Calculated properties

GGA-PBEsol predicts that Hf4Al2CN (P-3m1) has a volume of 15.8 Å³ per atom.

GGA-PBE predicts that Cl12 Cs4 Ge1 Ti1 (R3̄m, #166) (at a pressure of 2 GPa) has a volume of 28.5 Å³ per atom.